Calculated properties

Q: What does rev-vdW-DF2 give for the reaction Ta(CO)3* → Ta(CO)2* + CO* on N-terminated ε-TaN(10-11)?
A: The Ta–C distance in the transition state, breaking bond is 2.97 Å, the magnitude of the imaginary frequency at the transition state in the rigid-slab approximation is 69 cm⁻¹, the transition-state net Bader charge of the adsorbate is -1.57 e and the ZPE correction to E_a,fwd is -0.03 eV.